| crystal | symmetry | system | method | remark | result |
|---|---|---|---|---|---|
| tetragonal Cd₇Si | P4/mmm, tetragonal | -0.5% uniaxial strain along [001] | DFT (PBEsol) | doubtful: the k-mesh, or the interpolation on it, may be too coarse | lattice constant a 4.331 Å; lattice parameter c 8.715 Å; average nearest-neighbor distance ⟨dNN⟩ 3.052 Å; shortest bond length from Si to its first coordination sphere 3.049 Å; distance from Si to its farthest first-shell neighbor 3.063 Å |
| CaF2-type nickel disilicide | - | - | PET-MAD-S 1.6 (machine-learned potential) | - | G_VRH 85.67 GPa; E_VRH 219.5 GPa; c11 262.4 GPa; c12 119.2 GPa; c44 96.58 GPa |
| orthorhombic Sn₂SbNbO₆ | Amm2, orthorhombic | - | r2SCAN meta-GGA | - | computed Eg (direct) 1.490 eV |
| WMoN2 | Imm2 | +3.6% biaxial strain in the (001) plane | PET-OMat-S (machine-learned potential) | - | total energy per atom referenced to zero strain 50.78 meV per atom; direction-averaged in-plane stress σip (positive for tension) 21.43 GPa |